DFT results

| Formula | Symmetry | Method | Remark | Effective mass of electrons [m₀] |
|---|---|---|---|---|
| Mg₄Te₃SO₁₆ | P4̄3m | r2SCAN | - | 0.79 |
| ThPbI₂Br₄ | Cc | r2SCAN+rVV10 | doubtful | 1.06 |